Formula; Space group; Functional; Remark; Energy of mixing from Ti3Pd5 and Zr3Pd5 in the P4/mmm structure [meV/atom]
Zr-Ti-Pd compound Zr2TiPd5; I4/mmm; PET-OMat-S (machine-learned potential); doubtful: the cell and its end members may not have kept one structure; 5.728